Computed values

Task: estimate the r²SCAN+U shifted to the HSE06 gap result for NiSn3F9 (Cc).
Answer: refractive index at 589 nm 1.33

Q: What does r²SCAN+rVV10 with dielectric-dependent hybrid r²SCAN band edges give for a MgSiAs2(001)/CuBr(100) heterostructure, fit 2 (remark: not checked against measurements)?
A: The barrier height for holes going from MgSiAs2 to CuBr is -0.15 eV.

Q: What does HSE06+SOC give for holes in Hg5Te4Se (R3m)?
A: The peak τ-scaled power factor σS²/τ at 300 K is 2.9 ×10¹⁰ W/(m K² s) and the peak τ-scaled power factor σS²/τ at 600 K is 9.1 ×10¹⁰ W/(m K² s).

Task: estimate the r²SCAN+U shifted to the HSE06 gap result for CrAg2F7 (C2/c).
Answer: α_dir(589 nm) 6.9 per μm

Q: What does r2SCAN give for Ga3Ni4Ca2Ge (P-4m2)?
A: The Ranganathan–Ostoja-Starzewski anisotropy index is 1.2.

Q: What does r²SCAN+rVV10 give for MoMnSe4 (P-6m2)?
A: The square root of the per-axis mean-square displacement (MSD) of Mn at 298 K is 0.090 Å, the square root of the per-axis mean-square displacement (MSD) of Mo at 298 K is 0.072 Å and the square root of the per-axis mean-square displacement (MSD) of Se at 298 K is 0.087 Å.

Task: estimate the r2SCAN result for the 197Au nuclear gamma resonance (NGR) spectrum of AuIrMg2 (P4/mmm).
Answer: quadrupolar splitting for Au 2.74 mm/s, gold electric field gradient (Vzz) 25.8 ×10²¹ V/m² and η of the EFG at Au 0.00

Q: What does r²SCAN with HSE06 band edges give for a PtSn2/InP(100) Schottky junction (remark: this method failed its lab check)?
A: The n-type Schottky barrier is 0.55 eV and the p-type Schottky barrier is 0.79 eV.

Task: estimate the r2SCAN result for KNaV2O6 (C2/c).
Answer: rms vibrational amplitude of V in the b direction at 298 K 0.108 Å

Task: estimate the r2SCAN result for AuPt3Y2Si4 (P-4m2).
Answer: gold electric field gradient (Vzz) -8.71 ×10²¹ V/m², η of the EFG at Au 0.00, abs(CQ) for Au 115 MHz and max. NQR freq. (Au) 57.6 MHz

Q: What does r2SCAN give for Ca3GeO (Pnma)?
A: The polaron-renormalized electron effective mass is 0.16 m_e and the hole polaron effective mass is 0.17 m_e.

Q: What does r2SCAN give for RhRu4V5 (P4/mmm)?
A: The spin stiffness D is 1340 meV Å² and the A_exch is 20 pJ/m.

Q: What does r²SCAN+SOC give for FeMnScB2 (I-4m2)?
A: The m_orb(Mn) for M ∥ c is 0.014 μ_B, the m_orb(Fe) for M ∥ c is 0.037 μ_B, the orbital moment per Mn atom (M ∥ a) is 0.009 μ_B and the orbital moment per Fe atom (M ∥ a) is 0.031 μ_B.

Q: What does DD-RSH-CAM give for Sr on Ag's site in K3Ag3As2 (R-3m) (remark: further charges may be stable)?
A: The charge-state transition level (+/0) referenced to the VBM is 1.66 eV and the charge-state transition level (+/0) under the CBM is 0.39 eV.

Task: estimate the HSE06+SOC result for Ag3AsO4 (silver orthoarsenate) (C2/c).
Answer: undoped conductivity σ divided by scattering time τ at 600 K 2.9e-05 ×10¹⁸ per Ω m s

Q: What does r²SCAN+SOC give for Bi2Pd9Mn (P4/mmm)?
A: The magnetocrystalline anisotropy coefficient is -0.094 MJ/m³ and the magneto-crystalline anisotropy energy E_MCA is -0.12 meV per magnetic atom.

Q: What does r2SCAN give for GaPtNb6 (I4/mmm)?
A: The platinum electric field gradient (Vzz) is -7.37 ×10²¹ V/m² and the η of the EFG at Pt is 0.00.

Q: What does r2SCAN give for BeCd3S4 (I-42m)?
A: The temperature derivative of thermal pressure in the a direction at 300 K is 1.3 MPa/K, the thermal pressure coefficient along the b axis at 300 K is 1.3 MPa/K and the c-axis thermal pressure coefficient at 300 K is 1.2 MPa/K.

Task: estimate the r2SCAN result for a-Sc0.9Zr0.1O1.55 on 4H-SiC (remark: a learned potential made the glass).
Answer: volumetric mass density of the gate dielectric 3.889 g/cm³ and high-frequency dielectric constant of the insulator 4.226

Q: What does r2SCAN give for the 193Ir nuclear gamma resonance (NGR) spectrum of Ir2ZrScLa (I-4m2)?
A: The quadrupolar splitting for Ir is -4.09 mm/s, the iridium electric field gradient (Vzz) is -26.5 ×10²¹ V/m² and the η of the EFG at Ir is 0.01.

Q: What does B3LYP give for monoclinic copper(II) oxide (C2/c) (remark: in its own antiferromagnetic order)?
A: The total magnetic moment per atom is 0.00 μB/atom.

Task: estimate the r2SCAN result for V2RhAg2Se6 (P-1).
Answer: silver electric field gradient (Vzz) -18.3 ×10²¹ V/m², rhodium electric field gradient (Vzz) -7.45 ×10²¹ V/m², vanadium electric field gradient (Vzz) 3.42 ×10²¹ V/m² and η of the EFG at V 0.29

Q: What does r²SCAN+rVV10 give for Au2Ba6NS (P21/c)?
A: The gold electric field gradient (Vzz) is -15.7 ×10²¹ V/m², the η of the EFG at Au is 0.97, the abs(CQ) for Au is 208 MHz and the max. NQR freq. (Au) is 119 MHz.

Task: estimate the r2SCAN result for BiTlP2S6 (P21).
Answer: square root of the per-axis mean-square displacement (MSD) of Tl at 298 K 0.190 Å, square root of the per-axis mean-square displacement (MSD) of Bi at 298 K 0.145 Å, square root of the per-axis mean-square displacement (MSD) of P at 298 K 0.116 Å and square root of the per-axis mean-square displacement (MSD) of S at 298 K 0.137 Å

Q: What does r2SCAN give for AuIrCa2N (P4/mmm)?
A: The iridium electric field gradient (Vzz) is -55.5 ×10²¹ V/m² and the η of the EFG at Ir is 0.00.

Q: What does r2SCAN give for Ir5Ti2MgB2 (P4/mbm)?
A: The η of the EFG at B is 0.56.

Q: What does r2SCAN give for SnAuYS3 (Pnma)?
A: The gold electric field gradient (Vzz) is -48.7 ×10²¹ V/m², the η of the EFG at Au is 0.01, the abs(CQ) for Au is 644 MHz and the max. NQR freq. (Au) is 322 MHz.

Task: estimate the r2SCAN result for Cr3Zn3O8 (R-3m).
Answer: magnetic Curie temperature 106 K, MFA critical temperature Tc 129 K, Weiss temperature 129 K, magnon bandwidth 34 meV, spin stiffness D 88 meV Å² and A_exch 2.0 pJ/m

Q: What does r²SCAN with HSE06 band edges give for Nb on Hf's site in SrHfSi3O9 (P-6c2)?
A: The charge-state transition level (+/0) referenced to the VBM is 4.24 eV, the charge-state transition level (+/0) under the CBM is 2.31 eV and the charge-state transition level (0/-) under the CBM is 1.09 eV.

Q: What does r²SCAN with HSE06 band edges give for S substituting for N in Sr3BN3 (P4/mmm) (1c lattice site at (0.5, 0.5, 0) in reduced coordinates) (remark: further charges may be stable)?
A: The charge-state transition level (+/0) referenced to the VBM is 1.31 eV.

Q: What does r2SCAN give for AuSr6Ba2 (Fm-3m)?
A: The strontium electric field gradient (Vzz) is -4.22 ×10²¹ V/m², the η of the EFG at Sr is 0.23, the abs(CQ) for Sr is 31.1 MHz and the max. NQR freq. (Sr) is 5.16 MHz.

Q: What does r²SCAN+SOC give for Pt4FeCa2Ge3 (P-4m2)?
A: The magnetocrystalline anisotropy coefficient is -3.66 MJ/m³ and the magneto-crystalline anisotropy energy E_MCA is -4.2 meV per magnetic atom.